Simulation summary

Formula & Symmetry & Theory & Energy of formation [eV per atom] \\
\hline
InSi$_{24}$As$_{8}$ & P$\bar{3}$m1 & r2SCAN & -0.01 \\
FeCoAlSi & F-43m & r2SCAN & -0.40 \\
Dy$_{2}$NF$_{2}$ & P$\bar{3}$m1 & r²SCAN+rVV10 & -3.19 \\
TaAl$_{2}$Se$_{4}$ & P$\bar{3}$m1 & r²SCAN+rVV10 & -0.70 \\
Hg$_{2}$Ag$_{2}$SiSe$_{3}$S$_{2}$ & P1 & r2SCAN & -0.33 \\
Na4Fe5O10 & P-1 & r²SCAN+U+rVV10 & -1.72 \\
Al$_{2}$PtY & Cmcm & r2SCAN & -1.08 \\
MnTiAs & Pnma & r2SCAN & -0.76 \\
BiAsO$_{3}$ & P$\bar{1}$ & r²SCAN+rVV10 & -1.29 \\
RbSc9Zr4O2 & P-6m2 & r2SCAN & -0.70 \\
LiY2CuSe4 & Pmc21 & r2SCAN & -1.66 \\
MgK$_{2}$Se$_{2}$ & Ibam & r²SCAN+rVV10 & -1.46 \\